Simulation summary

According to r2SCAN, TiCoIn (space group Cmcm) has an intraband plasma frequency of 4.05 eV, a v_F,rms of 5.36 ×10⁵ m/s, a bulk resistivity × electron mean free path of 17.1 ×10⁻¹⁶ Ω m², a lowest Drude plasma frequency of 2.09 eV, a largest principal plasma frequency of 4.76 eV and a resistivity × MFP along the best axis of 12.4 ×10⁻¹⁶ Ω m².